formula	space group	system	theory	remark	result
interstitial oxygen in amorphous InGaZnO4	-	local structure when q = 0: peroxide unit, one O bound to Zn/Zn at 1.95/2.06 Å, the other to Ga/In at 1.90/2.32 Å	HISS	a learned potential made the glass; not checked against measurements, and a related check on crystals missed; a single hole may be bound too weakly; one site in one model	defect correlation energy U_eff -1.97 eV
MoO2I adsorbed on Si-terminated tetragonal MoSi2(112)	-	-	optB88-vdW//rev-vdW-DF2	the same calculation in rev-vdW-DF2 missed its lab check on binding energies; the surface itself rearranges	Gibbs adsorption energy within the harmonic approximation at 200 °C and 10 Pa -3.47 eV; Gibbs adsorption energy within the harmonic approximation at 300 °C and 10 Pa -3.16 eV; Gibbs adsorption energy within the harmonic approximation at 400 °C and 10 Pa -2.86 eV
MgCl2 (10-14) surface	-	reaction Mg* + 2 Cl* + NH3(g) → Mg vacancy + MgCl(NH2)(g) + HCl(g) at a top Mg atom (originally bonded to 5 Cl), A = 1.56 nm² per surface cell	r2SCAN+rVV10	this method missed its lab check on which materials etch	energy of the overall reaction per atom removed 4.90 eV
reaction between neutral C3H10N2 and the [Cu(H2O)4]⁺ cation in water that yields [Cu(C3H10N2)(H2O)]⁺ and releases 3 H2O	-	ligand, in any protonation state: 1,3-diaminopropane	LC-ωPBE-D3(BJ)/SMD//B3LYP-D4 with no outer waters	the same calculation in ωB97M-V/SMD missed its lab check; the method's mean absolute error on like measurements is 8.8 log units	log₁₀ K_bind (25 °C) 15.3
zinc blende Ge0.5Si0.5	F-43m, #216	substitutional Ag on the Si site (Ag_{Si}), each chemical potential set to the energy per atom of the pure element	rev-vdW-DF2 with HSE06 band edges	not checked against measurements	formation energy ΔEf with the Fermi level at the center of the bandgap 2.05 eV; lowest-formation-energy charge state at midgap 0.00 e
wurtzite Al0.67Sc0.33N with Ti on 2.08% of the cation sites and C on 2.08% of the anion sites	-	stress-free, one quasi-random Al31Sc16TiCN47 cell	LDA	-	vL along c at constant D 8.43 km s⁻¹
gas-phase reaction Ti(MeCp)(NH2)3 → Ti(MeCp)(NH2)2 + NH2	-	-	a collision-limit estimate on ωB97M(2)//PBE0-D3(BJ)	not checked against measurements	log10 of an upper bound on the high-pressure rate constant in s⁻¹ at 200 °C -17.1; log10 of an upper bound on the high-pressure rate constant in s⁻¹ at 300 °C -10.9; log10 of an upper bound on the high-pressure rate constant in s⁻¹ at 400 °C -6.6
bare Rh(111) surface	-	Cl atom (bonded to 3 Rh of the surface; one of 2 alike) of reacted InCl3 (split into ClIn (on Rh) and 2 × Cl (on Rh)), surface concentration Γ = 1.01 nm⁻²	RPBE ΔSCF on r2SCAN+rVV10 geometries	not checked against measurements; other products may be lower	ΔBE(Cl 2p3/2) vs. Cl bonded to In in InCl3(g) (adsorbate-free surface work function Φ added) -2.15 eV
T-phase (P42/nmc) ZrO2 (101) film with 5 layers of metal ions and vacuum on both sides	-	indexing cell 3.6 Å × 3.6 Å × 5.2 Å, HF uptake of 1 per 45 Å² per side	r2SCAN+rVV10	not checked against measurements	interlayer relaxation between cation layers 1 and 2 relative to the bulk (numbered from the surface, averaged over both faces) -0.7 %; interlayer relaxation between cation layers 2 and 3 relative to the bulk (numbered from the surface, averaged over both faces) 0.1 %
amorphous ternary oxide containing indium and zinc in a mole ratio of 2 to 1	-	O atom (bonded to 2 In and 2 Zn at 2.01 to 2.19 Å), quenched sample no. 1, free of defects	r²SCAN	such values missed their lab check; a learned potential made the glass	¹⁷O NMR quadrupolar coupling parameter C_Q 4.16 MHz; quadrupole asymmetry parameter η 0.75
CsCl-type CaTl	Pm-3m, #221	r²SCAN geometry	LAK + Boltzmann transport with a constant mean free path	not checked against measurements	three-axis-averaged transverse orbital Δρ/ρ(0) at Bℓ = 100 T nm (ℓ the mean free path) 1.4 %; three-axis-averaged transverse orbital Δρ/ρ(0) at Bℓ = 1000 T nm (ℓ the mean free path) 28 %; ordinary (orbital) longitudinal magnetoresistance averaged over three axes at a field–mean-free-path product of 100 T nm 0.20 %; ordinary (orbital) longitudinal magnetoresistance averaged over three axes at a field–mean-free-path product of 1000 T nm 2.9 %
the gas-phase reaction InMe3(CO) → InMe3 + CO	-	-	PBE0-D3(BJ)	this method missed its lab check	bond dissociation enthalpy (BDE) at 298 K 17.1 kJ/mol; reaction entropy at 298 K and 1 bar 124 J/(mol K)
gas-phase electron-impact dissociative ionization e + IrOF → IrF⁺ + O + 2e	-	-	PBE0-D3(BJ)//ωB97X-D3(BJ)	not checked against measurements; includes a large, rough spin-orbit shift	thermodynamic energy threshold E_thr at 0 K 14.97 eV
NH2NH on the (111) surface of iridium	-	-	r2SCAN+rVV10//rev-vdW-DF2	the same calculation in rev-vdW-DF2 missed its lab check	formation energy (reference species: NH3(g), H2(g)) 0.27 eV
amorphous Si3N4 with 4.3 NH2 and 4.3 NH per nm²	-	reaction [C5H7O2]* + Mo(NtBu)2(NMe2)2 → NMe2* + [C5H7O2]Mo(NtBu)2(NMe2) (Mo(NtBu)2(NMe2)2 = bis(tert-butylimido)bis(dimethylamido)molybdenum) at a full inhibitor layer of acetylacetone (enol) (bound by Hacac + NH2* → C5H7O2* + NH3; 3.4 per nm²), 1.16 nm² cell	ωB97M-V//r2SCAN+rVV10	not checked against measurements; crowded by its periodic images; from a constrained structure, not a true saddle; its edge-sharing tetrahedra may be unusually reactive; one patch of a glass that a learned potential made; the slab has a lower form	Ea from the adsorbed state 5.47 eV
bare Cu2O(111)	-	ordered monolayer of the phosphonic acid C6H2F5O3P (R-PO(OH)2 → RPO3H* + H*, R = pentafluorophenyl, H* on a surface anion), 2.15 molecules per nm², 2 per cell	rev-vdW-DF2	this kind of calculation missed its lab check; such changes were mostly too negative; a non-stoichiometric surface may be more stable; a proton has passed between the heads, so the equation gives their average form; includes a rearrangement of the surface	Φ_coated − Φ_uncoated (step in E_vac at zero band bending) 0.49 eV
diamond cubic Si	-	Co at an interstitial site (Co_{i}), μ_tot(q = +1) = 2 μB, μ_tot(q = 0) = 1 μB	r²SCAN	the spin is unsure; such barriers missed their lab check, and real ones can be far lower	Marcus electron-capture barrier, q = +1 0.23 eV; classical hole trapping barrier from configuration-coordinate potential energy curves, defect charge 0 before capture 1.91 eV; ΔEb for h⁺ capture (Marcus), initial charge state 0 1.73 eV
gaseous Au(PH3)	-	name: (phosphine)gold	ωB97M-V//ωB97X-D3(BJ)	-	weight of Au-centered 6s orbitals in the relaxed anion's excess-electron orbital 92 %; weight of H-centered 1s orbitals in the relaxed anion's excess-electron orbital 4 %; root-mean-square (RMS) radius of the orbital occupied by the extra electron in the geometry-optimized anion 2.1 angstrom
gas-phase dissociation GaEtCl2⁻ → GaEtCl⁻ + Cl	-	-	ωB97M-V//ωB97X-D3(BJ)	not checked against measurements	fragmentation energy at 0 K 3.62 eV
IrAl	Pm-3m, #221	free-standing (110) nanofilm (thickness 1.06 nm), 5-atomic-layer slab, ordered O adsorption on the top side at a coverage of 7.9 × 10¹⁴ atoms/cm², conduction along [001] at 300 K	r²SCAN	not checked against measurements	width-normalized ballistic conductance 10.1 G₀/nm; ballistic conductance per unit area 0.736 ×10¹⁵ S/m²; Sharvin conductance per unit area relative to the bulk value 2.28; ratio of electrical conductivity to that of the bulk for a common constant relaxation time 2.37; ballistic conductance relative to the clean film along the same crystal direction 0.931
reaction LaFCl2(g) + e⁻ → LaCl2⁺(g) + F⁻(g) + e⁻	-	-	PBE0-D3(BJ)//ωB97X-D3(BJ)	not checked against measurements	thermodynamic energy threshold E_thr at 0 K 9.34 eV
wurtzite GaN with Zn on 18.8% of the cation sites and compensating vacancies on 6.25% of the N sites	-	stress-free, one quasi-random Ga39Zn9N45 cell, uniform polarization reversal through the layered hexagonal structure	GGA-PBEsol	-	half of the polarisation reversal 2P_s along the c-axis 119.4 μC cm⁻²
two-atom system of uncharged Mo and Hf in free space	-	different orbitals for different spins, lowest state found	scalar-relativistic ωB97M-V	unlike r2SCAN's	2M_S at R = 1.6 Å 0.00
Mo(111)-mediated fragmentation of Al(CH3)* into Al* and CH3*	-	-	rev-vdW-DF2	this method missed its lab check	energy barrier for the surface reaction from the adsorbed initial state 0.26 eV
wurtzite CdSe	-	substitutional Cr on the Cd site (Cr_{Cd})	DD-RSH-CAM	-	minimum Cr–Se interatomic distance in charge state +1 2.46 angstrom; off-center distance of the Cr dopant, charge state +1 0.10 angstrom; minimum Cr–Se interatomic distance in charge state 0 2.57 angstrom; off-center distance of the Cr dopant, charge state 0 0.01 angstrom
amorphous 3:1:2 indium-gallium-zinc oxide	-	O atom (bonded to 2 In and 1 Zn; 3.77 Å from the defect) at interstitial H (charge -1; as H on metal; nearest metals Zn at 1.7 Å, Ga at 1.8 Å, In at 2.6 Å, Ga at 3.2 Å and Zn at 3.2 Å)	r²SCAN	such values missed their lab check; a learned potential made the glass; usually not the lowest form at this charge	¹⁷O NMR quadrupolar coupling parameter C_Q 4.16 MHz; quadrupole asymmetry parameter η 0.52
zinc blende GaAs	-	substitutional Cd on the Ga site (Cd_{Ga}), [defect] = 1×10²⁰ cm⁻³, q = -1, ignoring scattering from mobile carriers	PBEsol (partly with r2SCAN force constants) + T-matrix and Boltzmann transport	the same calculation in r2SCAN missed its lab check on dopants that give free carriers; the defect's scattering is probably a little low	lattice thermal conductivity suppression (1 − κL/κL,0) at 300 K 34 %; additional thermal resistivity at 300 K 15 m K/kW
Al(CH3CH(CH2)CH3)I adsorbed on Al-terminated Al3Ti(110)	-	-	rev-vdW-DF2	this method missed its lab check; some starts fell apart, so it may be short-lived	formation energy (reference phases: Al(s), CH4(g), HI(g), H2(g)) 0.07 eV
gas-phase electron-impact dissociative ionization e + CHCl2I → CCl2I⁺ + H + 2e	-	-	r2SCAN-D4//ωB97X-D3(BJ)	-	thermodynamic energy threshold E_thr at 0 K 11.45 eV
Zr5Al3	I4/mcm, #140	-	rev-vdW-DF2	only collinear orders in a small cell were searched	total magnetic moment per formula unit 0.54 Bohr magnetons; maximum local magnetic moment 0.11 Bohr magnetons
BP	F-43m, #216	60° perfect dislocation, Burgers vector 1/2⟨110⟩, line along ⟨110⟩, glide plane (111), core structure: glide set, with a 5/7 ring and a single period, dipole array with cores 16 Å apart	dielectric-dependent r2SCAN hybrid on r2SCAN geometries	not checked against measurements; the cell has little or no gap, so it may not be converged; an electronic state is unsure	total dislocation energy per unit length, core plus elastic, averaged over the B and P cores 2.132 eV/Å
α-quartz SiO2	P3_221, #154	pair made of substitutional B on the Si site and substitutional N on the O site (B_{Si}–N_{O}), charge -1, spin 1/2, about C1 symmetry, nucleus: O with 1 B at 1.47 Å and 1 Si at 1.58 Å, 2.42 Å from the atom with the most spin	HSE	-	isotropic ¹⁷O hyperfine constant A_iso -22.8 MHz; anisotropic ¹⁷O hyperfine coupling constant b (A∥ = a + 2b) -6.04 MHz; electric quadrupole interaction constant eQV_zz/h of O-17 -6.13 MHz; η 0.13; spin density integrated over the atom's Voronoi cell 0.034 electrons; s-orbital spin population in the atom's PAW sphere 0.003 electrons